DFT results

gas-phase abstraction Ru(Me-amd)2(CO)2 + CH3 → Ru(CH3NC(CH3)NCH2)(Me-amd)(CO)2 + CH4, Me-amd: N,N'-dimethylacetamidinate / ωB97X-D3(BJ) / net atomic charge of Ru in the first product by Hirshfeld partitioning: 0.42 e / r_C–H (new bond in product 2): 1.10 Å / MBO of the newly formed C–H bond in product 2: 1.00 / C Hirshfeld charge (product 2): -0.17 e
gas-phase abstraction Ru(CH2CHCHCH2)(PhEt) + F → Ru(cyclo[C(CHCH$_3$)CHCHCHCHCH])(CH$_2$CHCHCH$_2$) + HF, PhEt: ethylbenzene / ωB97X-D3(BJ) / net atomic charge of Ru in the first product by Hirshfeld partitioning: 0.33 e / r_F–H (new bond in product 2): 0.93 Å / MBO of the newly formed F–H bond in product 2: 0.97 / F Hirshfeld charge (product 2): -0.22 e